Simulation summary

- a free-standing (-111) film of 6 cation layers cut from monoclinic (P21/c) Hf0.5Zr0.5O2, Hf and Zr in alternate planes, bare, doped with 1 Si for Hf per 44 Å² cell, dopants in the middle layers: r2SCAN+rVV10 (remark: not checked against measurements) energy to dissolve Si, consuming low cristobalite and producing monoclinic HfO2 2.104 eV per Si, absolute value of the change in the vacuum potential jump on dopant incorporation 0.44 eV
- isolated slab with 6 metal-atom layers built from bulk P42/nmc HfO2 in the (101) orientation, indexed on a 3.6 × 3.6 × 5.2 Å cell, bare, doped with 1 Si for Hf per 45 Å² cell, dopants in the second cation layer: r2SCAN+rVV10 (remark: not checked against measurements) energy to dissolve Si, consuming low cristobalite and producing monoclinic HfO2 0.698 eV per Si, doping-induced shift of the dopant-side vacuum level relative to the far-side vacuum level 0.18 eV
- isolated slab with 6 metal-atom layers built from bulk P42/nmc ZrO2 in the (101) orientation, indexed on a 3.6 × 3.6 × 5.2 Å cell, bare, doped with 1 Si for Zr per 45 Å² cell, dopants in the second cation layer: PBEsol on r2SCAN+rVV10 geometries (remark: not checked against measurements) energy to dissolve Si, consuming low cristobalite and producing monoclinic ZrO2 0.640 eV per Si, doping-induced shift of the dopant-side vacuum level relative to the far-side vacuum level 0.11 eV